{"formula": "CuInSiSe4", "sg": "I-4", "case": "(100) surface", "xc": "the study of adsorption in HSE06+D4 (starting from r2SCAN+rVV10's structures)", "adsorption energy of H by HSE06+D4 [eV]": 0.56}
{"formula": "YZr₈N₉ (yttrium zirconium nitride)", "sg": "I4/mmm", "xc": "r²SCAN", "density [g/cm³]": 7.09, "energy above competing phases [meV/atom]": 27, "cohesive energy [eV/atom]": 7.08, "states at Fermi level [per eV per atom]": 0.32}
{"formula": "Rb₂Ge₂Se₅", "sg": "Cm", "xc": "r2SCAN+rVV10", "volume [Å³/atom]": 34.0}
{"formula": "Ca-Ir compound Ca₂Ir", "sg": "Fm3̄m", "xc": "RPA on RPBE's orbitals, for r2SCAN+rVV10's lowest face", "surface energy by the RPA [J/m²]": 0.74}
{"formula": "SrLu₂Ga₂OS₆", "sg": "P312", "xc": "r2SCAN+rVV10", "volume [Å³/atom]": 23.6}
{"formula": "VCoB3", "sg": "Cmcm", "case": "(170) surface, no spin", "xc": "r²SCAN", "work function [eV]": 4.87}
{"formula": "Ag2HgSiO4", "sg": "Fmm2", "case": "(010) surface", "xc": "r2SCAN+rVV10", "ionization energy [eV]": 6.13}
{"formula": "TiPd₆Ge (titanium palladium germanide)", "sg": "Fm3̄m", "xc": "r²SCAN", "bulk modulus [GPa]": 188}
{"formula": "Ag3F2", "sg": "C2/m", "xc": "r2SCAN+rVV10", "density [g/cm³]": 7.65, "energy above competing phases [meV/atom]": 21, "cohesive energy [eV/atom]": 3.22}
{"formula": "Hg₂(HF)(OH)₂F₂", "sg": "P2₁", "xc": "r2SCAN+rVV10", "shear modulus [GPa]": 10, "Young's modulus [GPa]": 27}
{"formula": "Cu₃MnS₄ (copper manganese sulfide)", "sg": "P4̄3m", "case": "(311) face", "xc": "r²SCAN", "remark": "may be polar", "surface energy [J/m2]": 0.55}
{"formula": "Fe₂W₂O₉ (iron tungsten oxide)", "sg": "Cmmm", "xc": "r²SCAN", "volume [Å³/atom]": 12.5}
{"formula": "SbSF", "sg": "Pna2₁", "xc": "r2SCAN+rVV10", "net moment [μB/atom]": 0.00}
{"formula": "Ni₂₁Cd₅In₉Sb₇ (nickel cadmium indium antimonide)", "sg": "P6̄", "case": "(0001) face, slab: large", "xc": "RPBE", "adsorption energy of H by RPBE [eV]": -0.53, "adsorption energy of S by RPBE [eV]": -0.89, "adsorption energy of H less that of S by RPBE [eV]": 0.37}
{"formula": "Y-Zr-Re-Os compound YZrRe₃Os", "sg": "P6̄m2", "case": "(202̄3) face", "xc": "r²SCAN", "surface energy [J/m2]": 2.74}
{"formula": "MnPd₁₅S₁₆ (manganese palladium sulfide)", "sg": "C2/m", "case": "(221̄) face", "xc": "r²SCAN", "work function [eV]": 5.11}